{"compound": "complex-formation step [Ni(H2PO4)(H2O)5]⁺ + H2PO4⁻ → [Ni(H2PO4)2(H2O)4] + H2O in aqueous medium", "system": "ligand, in any protonation state: phosphate", "method": "r²SCAN-D4/SMD//B3LYP-D4 with no outer waters", "remark": "the same calculation in ωB97M-V/SMD missed its lab check; the method's mean absolute error on like measurements is 8.8 log units", "binding constant expressed as log10 K at 25 °C": 7.1}